monoclinic hafnium(IV) oxide (space group P2_1/c, no. 14), complex formed by In incorporated on the Hf sublattice and N incorporated on the O sublattice, charge +3, spin 1/2, on the O site with 3 Hf at a mean 2.08 Å, about C1 symmetry, nucleus: O with 1 N at 1.34 Å, 2 Hf at 2.23 to 2.50 Å and 1 In at 2.25 Å, 1.34 Å from the atom with the most spin; PBEsol on HSE06 geometries; isotropic ¹⁷O hyperfine coupling a -9.66 MHz; axial ¹⁷O hyperfine coupling b (A∥ = a + 2b) -31.5 MHz; quadrupole coupling eQVzz/h of ¹⁷O -10.5 MHz; net spin on the atom (in its Voronoi cell) 0.180 electrons
elemental silicon (Si) (space group Fd-3m, no. 227), undissociated screw dislocation with interstitial V at its core,, Burgers vector 1/2⟨110⟩, line along ⟨110⟩, core structure: glide set, reconstructed with a double period, one defect per 15.4 Å of line; DFT (r2SCAN) (remark: this method missed its lab check; the clean core has a lower form, which was corrected for); binding energy to the dislocation (positive if they attract, Fermi level 0.21 eV above the valence band) 0.41 eV; binding energy to the dislocation (positive if they attract, Fermi level 0.57 eV above the valence band) 0.69 eV
ordered Ga0.75Al0.25P (space group P-43m, no. 215), Rh incorporated on the Al sublattice, ordered phase of the alloy; DD-RSH-CAM (remark: less sure for a partly filled d or f shell; a charge may not be stable); transition level above valence band (-1/-2) 2.16 eV; transition level below conduction band (-1/-2) 0.21 eV
gaseous Se(NH2), name: amidoselenium; binary-encounter-Bethe (BEB) theory on G0W0 levels//ωB97X-D3(BJ) (remark: not checked against measurements); total electron-impact ionization cross section at 70 eV 7.45 Å²; total electron-impact ionization cross section at 100 eV 6.99 Å²; total electron-impact ionization cross section at 200 eV 5.29 Å²; total electron-impact ionization cross section at 500 eV 3.00 Å²; total electron-impact ionization cross section at 1000 eV 1.79 Å²
aluminium nitride (AlN) (space group P6_3mc, no. 186), ordered alloy with manganese at a site fraction x = 1/8 on the aluminum sublattice, wurtzite-type, modeled with an uncharged Al7MnN8 cell in space group P3m1; DFT (r2SCAN) (remark: good to about 1 Å³); volume change per Mn atom (from the pure host) 2.9 Å³
H-decorated V_S near the interface of h-BN on 1L MoS2, within 1L MoS2, 1.5 Å away from interface no. 1; HSE06+D3(BJ) (remark: one site in one model; this method missed its lab check); isotropic Mo-95 hyperfine coupling of the atom with the most spin (charge state -2) 59.3 MHz
bare bixbyite Y2O3(111), reaction Y* + TiF4(g) → [1 Ti in Y's place, with 1 F adsorbed]* + YF3(g) at a top Y atom (originally bonded to 5 O), 1.94 nm² cell; RPBE//r2SCAN+rVV10 (remark: not checked against measurements); reaction energy of the conversion -0.49 eV
InP (F-43m) with Y on 3.12% of the In sites (6.1×10²⁰ cm⁻³), periodic array of neutral dopants, at the undoped r2SCAN+rVV10 lattice, no spin-orbit coupling; DFT (r2SCAN) (remark: not checked against measurements); dopant scattering potential for electrons (rms matrix element times cell volume, between states 0.93 Å⁻¹ apart and 0.90 eV from the band edge) 86 eV Å³